Simulation summary

r²SCAN+rVV10 predicts that Ba2TeS4 [P21/m] has a computed direct gap E$_{g}$,dir with spin-orbit coupling included of 1.70 eV.